Q: What does PBE give for Ba2TiMnO6 (P4/mmm) (remark: not the ground state)?
A: The crystal density is 6.266 g/cm3, the average nearest-neighbor distance ⟨dNN⟩ is 2.136 angstrom, the unit-cell parameter a is 5.600 angstrom, the lattice parameter c is 4.001 angstrom and the avg. NN distance at the Ti site (6 neighbors) is 2.005 angstrom.

Task: estimate the PBE result for TiNbO4 (Imm2).
Answer: crystal density 3.069 g/cm3, average nearest-neighbor distance ⟨dNN⟩ 1.906 angstrom, unit-cell parameter a 3.947 angstrom, lattice parameter b 6.176 angstrom, lattice parameter c 9.092 angstrom and avg. NN distance at the Ti site (5 neighbors) 1.953 angstrom

Task: estimate the PBE result for LiOsSn2O6 (Fm-3m).
Answer: crystal density 7.166 g/cm3, average nearest-neighbor distance ⟨dNN⟩ 2.092 angstrom, unit-cell parameter a 7.893 angstrom and avg. NN distance at the Sn site (12 neighbors) 2.792 angstrom

Task: estimate the PBE result for Au9Ag2NiIn3 (P3m1).
Answer: crystal density 12.90 g/cm3, average nearest-neighbor distance ⟨dNN⟩ 2.724 angstrom, unit-cell parameter a 4.550 angstrom, lattice parameter c 17.17 angstrom and avg. NN distance at the Ni site (11 neighbors) 2.820 angstrom